formula & system & method & remark & migration barrier of the pair of substitutional W and a vacancy on Ru sites (along [2-1-10]) [eV] & migration barrier of the pair of substitutional W and a vacancy on Ru sites (along [01-10]) [eV] \\
\hline
W diffusion along the coincidence interface of Ru(0001) with N-terminated wurtzite AlN(000-1) & commensurate 4:3 interface supercell, rotated 30°, AlN strained 0.5%/0.5% & r2SCAN & this method missed its lab check; an idealized interface & 2.20 & 2.20 \\